Calculated properties

Crystal; Space group; Case; Method; Remark; Result
gas-phase reaction SnH3(OMe) → SnH3 + OMe; -; -; a collision-limit estimate on PBE0-D3(BJ); not checked against measurements; "upper bound on log10(k∞/s⁻¹) at 200 °C -15.3; upper bound on log10(k∞/s⁻¹) at 300 °C -9.5; upper bound on log10(k∞/s⁻¹) at 400 °C -5.5"
cubic O3Y2; Ia-3, No. 206; interstitial hydrogen complexed with an aluminum dopant on an yttrium site (H_{i}–Al_{Y}), lowest-energy configuration for each charge state; DFT-r2SCAN; "the pair may not be bound; not checked against measurements"; "ε(1+/1-) − Ev 2.96 eV; pressure coefficient of the (+1/-1) charge transition level with respect to the valence band edge -13 meV/GPa; pressure coefficient of the depth of the (+1/-1) charge transition level below the conduction band edge 40 meV/GPa"
second transition state in the aqueous cleavage of the Si-Cl bond of SiH2(SiH3)-Cl (a cluster model of silicon after a halogen's etch) by water; -; "3 further explicit waters, in pure water, associative path; at this point: Si-Cl breaks and 2 H transfers"; B3LYP-D4/C-PCM; -; "internuclear distance of the scissile Si–Cl bond to the leaving group 2.675 angstrom; magnitude of the imaginary frequency ν‡ 576 1/cm"
amorphous InGaZnO4; -; "O atom (bonded to 1 In, 1 Ga and 1 Zn; 3.63 Å from the defect) at interstitial H (charge -1; as a hydroxyl; nearest metals Zn at 2.4 Å, Zn at 2.4 Å, Zn at 2.4 Å, Zn at 2.9 Å and Zn at 3.0 Å)"; DFT-r2SCAN; "such values missed their lab check; a learned potential made the glass; metals trap two of the electrons, and in HSE06 such forms are almost never as stable as charge +1; includes a lasting rearrangement of the glass"; "oxygen-17 quadrupolar coupling C_Q -4.30 MHz; EFG asymmetry parameter η 0.84"
amorphous Al2O3 film surface with an areal OH density of 7.2/nm²; -; "reaction O-H* + MoO2Cl2 → O-MoO2Cl* + HCl at a full inhibitor layer of butyltrihydroxysilane (bound by Si(nBu)(OH)3 + OH* → SiC4H11O3* + H2O; 3.6 per nm²), less one molecule per cell,, surface cell area 1.11 nm²"; ωB97M-V//r2SCAN+rVV10; "not checked against measurements; an unconfirmed saddle; one patch of a glass that a learned potential made; the slab has a lower form"; "transition-state level, with the zero of energy at the separated reactants -0.92 eV; activation energy Ea referenced to the adsorbed state 0.02 eV"
β-Ga2O3; C2/m, No. 12; magnesium dopant on a gallium site (Mg_{Ga}), charge +1, spin 1, on the Ga site with 6 O at a mean 2.00 Å, about C1 symmetry, nucleus: Ga with 4 O at 1.81 to 1.90 Å, 4.58 Å from the atom with the most spin; DFT-HSE06; the isotropic part lacks core polarization; "smallest-magnitude principal value of the ⁶⁹Ga hyperfine tensor -27.2 MHz; intermediate-magnitude principal value of the ⁶⁹Ga hyperfine tensor -27.5 MHz; ⁶⁹Ga principal hyperfine coupling constant (largest in magnitude) -28.4 MHz"
(0001)-oriented AlN with three-quarters of a monolayer of fluorine atoms, referenced to the topmost aluminum layer; -; "Cl atom (in Cl3Si; bonded to Si; Cl-Si 2.04 Å) of reacted SiCl4 (split into Cl3Si (on F) and Cl (on Al)), θ = 1.00 nm⁻²"; r2SCAN+rVV10; "the slab has an unscreened polarization field; other products may be lower"; vertical position with respect to the top non-H surface atom prior to adsorption 1.0 angstrom
Si2Ti; Fddd, No. 70; antisite titanium on the silicon sublattice (Ti_{Si}), a shortest, b intermediate, c longest; RPBE + dilute-defect thermodynamics with r2SCAN vibrations; not checked against measurements; "log₁₀ of the thermal-equilibrium defect concentration per lattice site at 400 °C at exact stoichiometry -15.9; log₁₀ of the thermal-equilibrium defect concentration per lattice site at 400 °C for an 0.2 at.% Si excess -31.0; log₁₀ of the thermal-equilibrium defect concentration per lattice site at 400 °C for an 0.2 at.% Ti excess -2.7"
pristine Ir(111); -; "surface Ir atom (bonded to 9 Ir, and to 2 C of the adsorbate; 0.2 Å above the adsorbate-free surface's top heavy atom) beside intact adsorbed CpH, θ = 0.98 nm⁻²"; PBEsol ΔSCF on r2SCAN+rVV10 geometries; its lab check passed, but had no case like this; "binding energy of the Ir 4f7/2 photoemission line (zero at the Fermi level, calibrated using one measured line) 60.62 eV; Ir 4f7/2 CLS relative to the substrate component -0.18 eV"
methylated amorphous SiO2 (a model of SiOCH), with 2.8 Si-CH3 and 1.4 OH per nm²; -; reaction O-H* + SiH(NMe2)3 → O-Si(NMe2)3* + H2 (SiH(NMe2)3 = tris(dimethylamino)silane), 1.45 nm² cell, gas at 10 Pa; transition-state theory on rev-vdW-DF2//r2SCAN+rVV10; "this method missed its lab check on sticking probabilities; one patch of a glass that a learned potential made; the slab may have a lower form; with estimated vibrations"; log10 k_fwd (k_fwd in s⁻¹, adsorbed reactant) at 250 °C -5.2
SiH3CH2CHCH2 on Si-terminated MnP-type RhSi(011), axes b < a < c; -; -; rev-vdW-DF2; -; "d_min(C–Si), adsorbate C to surface Si 1.94 angstrom; longest carbon-carbon bond length in the adsorbate 1.57 angstrom; C–Si bond length in the adsorbate 1.89 angstrom; maximum Si-H bond length within the adsorbate 1.54 angstrom"
Ru; P63/mmc, No. 194; freestanding 1.88 nm thick membrane with (10-10) surface orientation, made, slab of 16 atomic layers cleaved to leave Ru 0.78 Å above the underlying plane on each face; DFT-r2SCAN; magnetic here, unlike the bulk, perhaps spuriously; "separation of atomic planes 1 and 2 from the top after relaxation 0.688 angstrom; separation of atomic planes 2 and 3 from the top after relaxation 1.544 angstrom; separation of atomic planes 3 and 4 from the top after relaxation 0.777 angstrom"